DFT results

Tl2HgSnSe4 in I-42m, temperature: 300, carriers: holes, doping: 19 by AMSET in r2SCAN with spin-orbit coupling → mobility of holes at 300 K by AMSET 21 cm²/(V s), Seebeck coefficient with 10¹⁹ holes per cm³ at 300 K by AMSET 226 μV/K